Crystal & Case & Method & Remark & Result \\
\hline
the N-terminated rock-salt TiN(111) / Al-terminated θ-CuAl2(110) junction & listed from the bottom up, matched at 19:7 surface cells, strained by up to 1.4%, each crystal's close-packed rows turned from the last one's by 10° & DFT (r2SCAN) & an idealized interface; a layer is distorted or partly rebuilt; a lower structure may exist & interlayer spacing (between the lower TiN and the upper CuAl2) 1.13 Å; shortest N-Al distance (between the lower TiN and the upper CuAl2) 1.89 Å; shortest N-Cu distance (between the lower TiN and the upper CuAl2) 2.97 Å; shortest Ti-Al distance (between the lower TiN and the upper CuAl2) 2.73 Å; shortest Ti-Cu distance (between the lower TiN and the upper CuAl2) 3.86 Å \\
C54 TiSi2(001) / 7 atomic planes of N-terminated rock-salt TiN(111) / bcc Mo(110) junction & bottom → top, 7:18:20 in-plane cells, strain ε_max = 3.1%, twist between close-packed rows θ12 = 15° and θ23 = 0°, a < b < c & DFT (r2SCAN) & an idealized interface; a lower structure may exist & interlayer spacing (between the TiN and the upper Mo) 1.25 Å; shortest N-Mo distance (between the TiN and the upper Mo) 2.06 Å; shortest Ti-Mo distance (between the TiN and the upper Mo) 2.91 Å \\
hcp Ru(0001) / 7 atomic planes of Ta-terminated rock-salt TaN(111) / 3 atomic planes of hcp Ru(0001) / fcc Cu(111) junction & listed from the bottom up, matched at 12:9:12:13 surface cells, strained by up to 1.4%, each crystal's close-packed rows turned from the last one's by 30° then 30° then 16° & DFT (r2SCAN) & an idealized interface; a lower structure may exist & interlayer spacing (between the Ru and the upper Cu) 2.28 Å; shortest Ru-Cu distance (between the Ru and the upper Cu) 2.46 Å \\
D513 Ni2Al3(11-20) / 4 atomic planes of hcp Ru(0001) / D513 Ni2Al3(11-20) junction & lowest layer named first, shared in-plane supercell holding 2:11:2 surface cells, peak strain 3%, angle between close-packed rows across the lower interface 2°, across the upper 2° & DFT (r2SCAN) & an idealized interface & interlayer spacing (between the lower Ni2Al3 and the Ru) 2.17 Å; shortest Al-Ru distance (between the lower Ni2Al3 and the Ru) 2.52 Å; shortest Ni-Ru distance (between the lower Ni2Al3 and the Ru) 2.49 Å \\
the Mo-terminated A15 Mo3Si(001) / 4 atomic planes of hcp Ru(0001) / Mo-terminated A15 Mo3Si(001) junction & listed from the bottom up, matched at 4:15:4 surface cells, strained by up to 1.4%, each crystal's close-packed rows turned from the last one's by 14° then 14° & DFT (r2SCAN) & an idealized interface & interlayer spacing (between the lower Mo3Si and the Ru) 1.72 Å; shortest Si-Ru distance (between the lower Mo3Si and the Ru) 2.44 Å; shortest Mo-Ru distance (between the lower Mo3Si and the Ru) 2.25 Å \\
Ru(0001)/PdSi(010) junction between hcp Ru and MnP-type PdSi & bottom-to-top order, 16:3 surface-cell match, maximum strain 1.6%, 9° twist between close-packed rows of successive crystals & DFT (r2SCAN) & an idealized interface; a lower structure may exist & interlayer spacing (between the lower Ru and the upper PdSi) 2.19 Å; shortest Ru-Si distance (between the lower Ru and the upper PdSi) 2.35 Å; shortest Ru-Pd distance (between the lower Ru and the upper PdSi) 2.70 Å \\
the fcc Cu(001) / Ni-terminated CsCl-type NiAl(001) junction & listed from the bottom up, matched at 5:4 surface cells, strained by up to 0.7%, each crystal's close-packed rows turned from the last one's by 27° & DFT (r2SCAN) & an idealized interface & interlayer spacing (between the lower Cu and the upper NiAl) 1.95 Å; shortest Cu-Al distance (between the lower Cu and the upper NiAl) 3.08 Å; shortest Cu-Ni distance (between the lower Cu and the upper NiAl) 2.30 Å \\
Al-terminated θ-CuAl2(110) / 4 atomic planes of bcc Ta(110) / Al-terminated θ-CuAl2(110) junction & lowest layer named first, shared in-plane supercell holding 4:10:4 surface cells, peak strain 1.8%, angle between close-packed rows across the lower interface 3°, across the upper 3° & DFT (r2SCAN) & an idealized interface; a layer is distorted or partly rebuilt; a lower structure may exist & interlayer spacing (between the lower CuAl2 and the Ta) 1.86 Å; shortest Al-Ta distance (between the lower CuAl2 and the Ta) 2.59 Å; shortest Cu-Ta distance (between the lower CuAl2 and the Ta) 2.79 Å \\
hcp Ru(0001) / Sc-terminated C15 Al2Sc(111) junction & bottom-up, matched 4:1 in-plane cells, ≤ 0.6% lattice strain, aligned close-packed directions & DFT (r2SCAN) & an idealized interface & interlayer spacing (between the lower Ru and the upper Al2Sc) 0.80 Å; shortest Ru-Al distance (between the lower Ru and the upper Al2Sc) 2.53 Å; shortest Ru-Sc distance (between the lower Ru and the upper Al2Sc) 2.80 Å \\
fcc-Rh(111)/rs-TiN(001)/fcc-Rh(111) with a 6-atomic-layer TiN film & bottom layer first, near-coincidence cell with 16, 11 and 16 surface unit cells, strain no more than 1.6%, twist angles between neighbouring crystals' close-packed directions θ1 = 4°, θ2 = 4°, leads mutually twinned & DFT (r2SCAN) & an idealized interface & interlayer spacing (between the TiN and the upper Rh) 1.97 Å; shortest N-Rh distance (between the TiN and the upper Rh) 2.01 Å; shortest Ti-Rh distance (between the TiN and the upper Rh) 2.40 Å \\
the bcc W(110) / 3 atomic planes of Ta-terminated rock-salt TaN(111) / fcc Cu(111) junction & listed from the bottom up, matched at 10:9:12 surface cells, strained by up to 4.1%, each crystal's close-packed rows turned from the last one's by 0° then 29° & DFT (r2SCAN) & an idealized interface & interlayer spacing (between the TaN and the upper Cu) 2.23 Å; shortest N-Cu distance (between the TaN and the upper Cu) 3.54 Å; shortest Ta-Cu distance (between the TaN and the upper Cu) 2.51 Å \\
L12 Al3Sc(111) / 11 atomic planes of N-terminated rock-salt TiN(111) / L12 Al3Sc(111) junction & in bottom-up order, commensurate supercell of 1:4:1 surface cells, at most 2.3% strain, no twist between close-packed rows, electrodes mutually aligned & DFT (r2SCAN) & an idealized interface & interlayer spacing (between the lower Al3Sc and the TiN) 1.14 Å; shortest Al-N distance (between the lower Al3Sc and the TiN) 1.99 Å; shortest Al-Ti distance (between the lower Al3Sc and the TiN) 2.95 Å; shortest Sc-N distance (between the lower Al3Sc and the TiN) 2.16 Å; shortest Sc-Ti distance (between the lower Al3Sc and the TiN) 3.10 Å \\
the rock-salt ZrN(001) / fcc Rh(111) junction & listed from the bottom up, matched at 3:5 surface cells, strained by up to 1.2%, each crystal's close-packed rows turned from the last one's by 14° & DFT (r2SCAN) & an idealized interface & interlayer spacing (between the lower ZrN and the upper Rh) 2.61 Å; shortest N-Rh distance (between the lower ZrN and the upper Rh) 3.04 Å; shortest Zr-Rh distance (between the lower ZrN and the upper Rh) 2.61 Å \\
fcc Cu(111) / Ir2Si-terminated MnP-type IrSi(101) junction & bottom-to-top order, 10:2 surface-cell match, maximum strain 2.2%, 7° twist between close-packed rows of successive crystals & DFT (r2SCAN) & an idealized interface & interlayer spacing (between the lower Cu and the upper IrSi) 2.30 Å; shortest Cu-Si distance (between the lower Cu and the upper IrSi) 2.44 Å; shortest Cu-Ir distance (between the lower Cu and the upper IrSi) 2.44 Å \\
Si-terminated fluorite CoSi2(111) / B20 CoSi(001) junction & bottom-to-top order, 5:3 surface-cell match, maximum strain 2.5%, 7° twist between close-packed rows of successive crystals & DFT (r2SCAN) & an idealized interface & interlayer spacing (between the lower CoSi2 and the upper CoSi) 2.09 Å; shortest Si-Si distance (between the lower CoSi2 and the upper CoSi) 2.42 Å; shortest Si-Co distance (between the lower CoSi2 and the upper CoSi) 2.15 Å; shortest Co-Si distance (between the lower CoSi2 and the upper CoSi) 2.35 Å; shortest Co-Co distance (between the lower CoSi2 and the upper CoSi) 2.56 Å \\
fcc Cu(111) / one sheet of graphene / fcc Cu(111) junction & listed from the bottom up, strained by up to 1.3%, close-packed rows parallel, the two leads aligned, taking the sheet's zigzag rows & r²SCAN+rVV10 & an idealized interface & interlayer spacing (between the lower Cu and the graphene) 3.23 Å; shortest Cu-C distance (between the lower Cu and the graphene) 3.23 Å \\
the bcc Mo(110) / Ca-terminated CrB-type CaSi(010) junction & listed from the bottom up, matched at 15:6 surface cells, strained by up to 0.5%, each crystal's close-packed rows turned from the last one's by 19° & DFT (r2SCAN) & an idealized interface; a lower structure may exist & interlayer spacing (between the lower Mo and the upper CaSi) 2.73 Å; shortest Mo-Si distance (between the lower Mo and the upper CaSi) 2.44 Å; shortest Mo-Ca distance (between the lower Mo and the upper CaSi) 2.92 Å \\
C11b WSi2(110) / 4 atomic planes of rock-salt TiN(001) / C11b WSi2(110) junction & lowest layer named first, shared in-plane supercell holding 6:12:6 surface cells, peak strain 2.3%, angle between close-packed rows across the lower interface 3°, across the upper 3° & DFT (r2SCAN) & an idealized interface & interlayer spacing (between the lower WSi2 and the TiN) 2.55 Å; shortest Si-N distance (between the lower WSi2 and the TiN) 1.97 Å; shortest Si-Ti distance (between the lower WSi2 and the TiN) 2.58 Å; shortest W-N distance (between the lower WSi2 and the TiN) 2.31 Å; shortest W-Ti distance (between the lower WSi2 and the TiN) 2.68 Å \\
hcp Ru(0001) / 4 atomic planes of W2N (fcc metal with ordered N in half of its octahedral holes)(001) / hcp Ru(0001) junction & lowest layer named first, shared in-plane supercell holding 15:5:15 surface cells, peak strain 2.4%, angle between close-packed rows across the lower interface 4°, across the upper 4° & DFT (r2SCAN) & an idealized interface; a layer is distorted or partly rebuilt; a lower structure may exist & interlayer spacing (between the W2N and the upper Ru) 2.34 Å; shortest N-Ru distance (between the W2N and the upper Ru) 2.27 Å; shortest W-Ru distance (between the W2N and the upper Ru) 2.42 Å \\
CsCl-type NiAl(110) / CsCl-type IrAl(110) junction & bottom-up, ≤ 2.3% lattice strain, aligned close-packed directions & DFT (r2SCAN) & an idealized interface & interlayer spacing (between the lower NiAl and the upper IrAl) 2.06 Å; shortest Al-Al distance (between the lower NiAl and the upper IrAl) 2.94 Å; shortest Al-Ir distance (between the lower NiAl and the upper IrAl) 2.59 Å; shortest Ni-Al distance (between the lower NiAl and the upper IrAl) 2.47 Å; shortest Ni-Ir distance (between the lower NiAl and the upper IrAl) 2.91 Å \\
fcc Rh(111) / 1 atomic plane of bcc Ta(110) / fcc Rh(111) junction & bottom layer first, near-coincidence cell with 11, 9 and 11 surface unit cells, strain no more than 0.4%, twist angles between neighbouring crystals' close-packed directions θ1 = 5°, θ2 = 5°, leads mutually twinned & DFT (r2SCAN) & an idealized interface & interlayer spacing (between the lower Rh and the Ta) 2.21 Å; shortest Rh-Ta distance (between the lower Rh and the Ta) 2.62 Å \\
C11b MoSi2(110) / 4 atomic planes of bcc Mo(110) / C11b MoSi2(110) junction & lowest layer named first, shared in-plane supercell holding 4:10:4 surface cells, peak strain 0.9%, angle between close-packed rows across the lower interface 4°, across the upper 4° & DFT (r2SCAN) & an idealized interface & interlayer spacing (between the lower MoSi2 and the Mo) 2.31 Å; shortest Si-Mo distance (between the lower MoSi2 and the Mo) 2.59 Å; shortest Mo-Mo distance (between the lower MoSi2 and the Mo) 2.73 Å \\
fcc Rh(111) / Pd3Si-terminated Fe2P-type Pd2Si(0001) junction & bottom-to-top order, 16:3 surface-cell match, maximum strain 2.1%, 21° twist between close-packed rows of successive crystals & DFT (r2SCAN) & an idealized interface; a lower structure may exist & interlayer spacing (between the lower Rh and the upper Pd2Si) 2.18 Å; shortest Rh-Si distance (between the lower Rh and the upper Pd2Si) 2.27 Å; shortest Rh-Pd distance (between the lower Rh and the upper Pd2Si) 2.65 Å \\
C54 TiSi2(001) / 4 atomic planes of bcc Ta(110) / bcc Mo(110) junction & bottom → top, 6:15:16 in-plane cells, strain ε_max = 4%, twist between close-packed rows θ12 = 1° and θ23 = 0°, a < b < c & DFT (r2SCAN) & an idealized interface & interlayer spacing (between the lower TiSi2 and the Ta) 2.25 Å; shortest Si-Ta distance (between the lower TiSi2 and the Ta) 2.59 Å; shortest Ti-Ta distance (between the lower TiSi2 and the Ta) 2.74 Å \\